{"formula": "rhombohedral ordered Sc0.5In0.5N", "sg": "R-3m, #166", "xc": "HSEsol", "theoretical band gap [eV]": 3.0}
{"formula": "InLi3Se2", "sg": "Cmme", "xc": "SevenNet-l3i5 (machine-learned potential)", "formation energy [eV/atom]": -0.7}
{"formula": "monoclinic Rh2NiCu2Al5", "sg": "C2/m, #12", "case": "-1.6% [010] uniaxial strain", "xc": "PBEsol", "density of states within about 0.2 eV of the Fermi level [states/eV per atom]": 0.310, "energy relative to the unstrained cell [meV/atom]": 2.459, "uniaxial stress, positive in tension [GPa]": -3.527}
{"formula": "orthorhombic ordered Mg0.25Zn0.75S", "sg": "Pmn2_1, #31", "xc": "PBE+D4", "remark": "doubtful: it includes the strain energy of another functional's geometry", "formation energy [eV/atom]": -1.1}
{"formula": "chalcopyrite silver aluminum selenide", "xc": "HSE06", "theoretical smallest direct gap [eV]": 2.176, "experiment": "band gap 2.55 eV (chalcopyrite)"}
{"formula": "monoclinic Fe3CoPt4", "sg": "C2/m, #12", "xc": "PET-OMat-S (machine-learned potential)", "remark": "without LO-TO splitting", "highest zone-center phonon [cm-1]": 236}
{"formula": "orthorhombic MgZnHf2O6", "sg": "Pmc2_1, #26", "xc": "PBE", "volume [Å³/atom]": 11}
{"formula": "GeF2", "sg": "P212121", "case": "+1% biaxial strain in the (100) plane, other dimensions held", "xc": "GLLB-SC", "theoretical band gap [eV]": 6.4}
{"formula": "rhombohedral LiSbS3", "sg": "R3c, #161", "xc": "PET-OMAD-S+D3(BJ) (machine-learned potential)", "lowest optical phonon at the zone centre (negative if imaginary) [cm⁻¹]": 101.8}
{"formula": "monoclinic In3AlP2As2", "sg": "Cm, #8", "xc": "vdW-DF-C09", "hole mass (harmonic mean over directions) [m_e]": 0.126}
{"formula": "Fe2CoPd", "sg": "Pmmm", "xc": "PET-OMat-S (machine-learned potential)", "volume [Å³/atom]": 13}
{"formula": "monoclinic Li2Ba2Cd3Sn3", "sg": "Cm, #8", "case": "-1.5% biaxial strain parallel to (100)", "xc": "PET-OMAD-S (machine-learned potential)", "energy relative to the unstrained cell [meV/atom]": 1.614, "mean in-plane stress, positive in tension [GPa]": -0.697}
{"formula": "monoclinic Y4PO4I", "sg": "C2/m, #12", "xc": "MACE-MPA-0 (machine-learned potential)", "remark": "without LO-TO splitting", "highest zone-center phonon [cm-1]": 531}
{"formula": "tetragonal WGeSi", "sg": "I4mm, #107", "xc": "PBE", "formation energy [eV/atom]": -0.1}
{"formula": "hexagonal YCo4B", "sg": "P6/mmm, #191", "case": "spin polarization neglected", "xc": "revPBE", "density of states within about 0.4 eV of the Fermi level [states/eV per atom]": 1.484}
{"formula": "trigonal InAlAsP", "sg": "P3m1, #156", "xc": "SCAN", "remark": "doubtful: it includes the strain energy of another functional's geometry", "formation energy [eV/atom]": -0.4}
{"formula": "hexagonal MnPtGa", "sg": "P6_3/mmc, #194", "xc": "LDA", "density of states within about 0.2 eV of the Fermi level [states/eV per atom]": 0.530, "spin polarisation near the Fermi level [%]": -30.43, "largest spin moment on one atom [μB]": 2.978}
{"formula": "Ti3TaNb4Ru8", "sg": "P4mm", "xc": "r2SCAN", "lattice constant a [Å]": 3.060, "lattice constant c [Å]": 26.12, "density [g/cm³]": 10.21, "mean distance to the nearest neighbour [Å]": 2.672, "shortest distance from Nb to its first shell of neighbours [Å]": 2.701, "longest distance from Nb to its first shell of neighbours [Å]": 3.402}
{"formula": "HfV2C3", "sg": "C2/m", "xc": "LDA", "remark": "doubtful: it includes the strain energy of another functional's geometry", "formation energy [eV/atom]": -0.6}
{"formula": "trigonal ZrSSe", "sg": "P3m1, #156", "xc": "PBE+D3(BJ)", "remark": "doubtful", "static dielectric constant": 44}
{"formula": "tetragonal CsNdTi2O6", "sg": "P4/mmm, #123", "xc": "SevenNet-0 (machine-learned potential)", "formation energy [eV/atom]": -2.9}
{"formula": "hexagonal Ni7Al2Ga2", "sg": "P-6m2, #187", "xc": "PBEsol", "remark": "doubtful: it includes the strain energy of another functional's geometry", "formation energy [eV/atom]": -0.4}
{"formula": "orthorhombic TaWC2", "sg": "Pmm2, #25", "case": "+2% biaxial strain parallel to (001)", "xc": "RPBE", "density of states within about 0.2 eV of the Fermi level [states/eV per atom]": 0.636, "mean Fermi velocity [10⁵ m/s]": 3.622}
{"formula": "trigonal WZrSe3Te", "sg": "P3m1, #156", "xc": "rev-vdW-DF2", "density [g/cm³]": 7.400, "mean distance to the nearest neighbour [Å]": 2.660, "lattice constant a [Å]": 3.550, "lattice constant c [Å]": 13.15, "mean distance from the Zr site to its 6 nearest neighbours [Å]": 2.682}